DFT results

At the r2SCAN meta-GGA level, Ga2PtMg2 [C2/m] shows an interband imaginary permittivity ε″ at 0.5 eV of 80, an interband imaginary permittivity ε″ at 0.75 eV of 56, an interband imaginary permittivity ε″ at 1 eV of 40, an interband imaginary permittivity ε″ at 1.25 eV of 28, an interband imaginary permittivity ε″ at 1.5 eV of 21 and an interband imaginary permittivity ε″ at 2 eV of 15. At the r2SCAN meta-GGA level, BaPd3S4 [Pm-3n] shows an interband imaginary permittivity ε″ at 3 eV of 8.2 and an interband imaginary permittivity ε″ at 5 eV of 4.4. At the r2SCAN meta-GGA level, Sc3C2Sb [P63/mmc] shows an interband imaginary permittivity ε″ at 0.5 eV of 13, an interband imaginary permittivity ε″ at 0.75 eV of 13, an interband imaginary permittivity ε″ at 1 eV of 14, an interband imaginary permittivity ε″ at 1.25 eV of 9.9, an interband imaginary permittivity ε″ at 1.5 eV of 8.2 and an interband imaginary permittivity ε″ at 2 eV of 14. According to r2SCAN meta-GGA, Sn4AlMg5 [P4/mmm] has an interband imaginary permittivity ε″ at 0.5 eV of 69, an interband imaginary permittivity ε″ at 0.75 eV of 44, an interband imaginary permittivity ε″ at 1 eV of 21, an interband imaginary permittivity ε″ at 1.25 eV of 11, an interband imaginary permittivity ε″ at 1.5 eV of 8.0 and an interband imaginary permittivity ε″ at 2 eV of 32. At the r2SCAN meta-GGA level, SnCuPtSc [F-43m] shows an interband imaginary permittivity ε″ at 0.5 eV of 1.4, an interband imaginary permittivity ε″ at 0.75 eV of 1.1, an interband imaginary permittivity ε″ at 1 eV of 19, an interband imaginary permittivity ε″ at 1.25 eV of 27, an interband imaginary permittivity ε″ at 1.5 eV of 48 and an interband imaginary permittivity ε″ at 2 eV of 20. At the r2SCAN meta-GGA level, Au6ZnGa2 [C2/m] shows an interband imaginary permittivity ε″ at 3 eV of 6.3 and an interband imaginary permittivity ε″ at 5 eV of 4.5. According to r2SCAN meta-GGA, Ga3Pd4Mg [R-3m] has an interband imaginary permittivity ε″ at 3 eV of 7.3 and an interband imaginary permittivity ε″ at 5 eV of 7.3. At the r2SCAN meta-GGA level, AlAg2BaS4 [I222] shows an interband imaginary permittivity ε″ at 3 eV of 0.61 and an interband imaginary permittivity ε″ at 5 eV of 4.9.